Ni3Ge in P63/mmc, No. 194 | r²SCAN | lattice constant a 5.023 Å | length of lattice vector c 4.040 Å
Ag2HgGeS4 in Cm, No. 8 | r²SCAN | lattice constant a 24.69 Å | lattice parameter b 7.964 Å | length of lattice vector c 7.964 Å